Calculations on CdInCsBr6 [P312] with DFT-PBEsol yield a lowest zone-center optical phonon frequency (negative if imaginary) of 32.47 cm-1, a direction-averaged optical dielectric constant of 3.234 and a mean long-wavelength refractive index of 1.798.
Calculations on MoMg3P4 [Pmn21] (+0.5% uniaxial strain along [100]) with hybrid DFT (HSE06) yield a lowest zone-center optical phonon frequency (negative if imaginary) of 59.52 cm-1.
Calculations on In3AlAs2P2 [P3m1] with DFT-PBEsol yield a lowest zone-center optical phonon frequency (negative if imaginary) of 40.03 cm-1, a directionally averaged lattice thermal conductivity κ_L at room temperature of 22.13 W/mK, a lattice thermal conductivity perpendicular to the c axis at room temperature of 24.45 W/mK, a κ_L,c(300 K) of 17.50 W/mK and a κ_l,avg (300 K, no isotope scattering) of 22.20 W/mK.
With DFT-PBEsol, we obtain for Mg3HgO4 [P-4m2] a lowest zone-center optical phonon frequency (negative if imaginary) of -26.56 cm-1.
With HISS, we obtain for KAuSe2 [P4/mbm] (-1% biaxial strain in the (100) plane) a lowest zone-center optical phonon frequency (negative if imaginary) of 16.85 cm-1.
Calculations on Ir2MnTa [I-4m2] with hybrid DFT (HSE06) (remark: not the ground state) yield a lowest zone-center optical phonon frequency (negative if imaginary) of 109.9 cm-1.
Calculations on Zn2Hg2Cd3S7 [R3m] with PET-OMat-S (machine-learned potential) yield a lowest zone-center optical phonon frequency (negative if imaginary) of 19.15 cm-1, a directionally averaged lattice thermal conductivity κ_L at room temperature of 1.896 W/mK, a lattice thermal conductivity perpendicular to the c axis at room temperature of 2.073 W/mK, a κ_L,c(300 K) of 1.544 W/mK and a κ_l,avg (300 K, no isotope scattering) of 1.921 W/mK.
With DFT (r2SCAN), we obtain for In2As [P63/mmc] a lowest zone-center optical phonon frequency (negative if imaginary) of -77.94 cm-1.
Calculations on argentous fluoride (AgF) [P63/mmc] (+1.2% biaxial strain in the (0001) plane) with DFT (r2SCAN) yield a lowest zone-center optical phonon frequency (negative if imaginary) of 64.45 cm-1.
With DFT-PBEsol, we obtain for InAgSb [P4/nmm] a lowest zone-center optical phonon frequency (negative if imaginary) of 54.71 cm-1.
With DFT (LDA), we obtain for selenium(VI) fluoride (SeF6) [Im-3m] (at 8 GPa) a lowest zone-center optical phonon frequency (negative if imaginary) of -120.6 cm-1.
Calculations on BaAgN2 [P4/mmm] with WC yield a lowest zone-center optical phonon frequency (negative if imaginary) of -159.3 cm-1.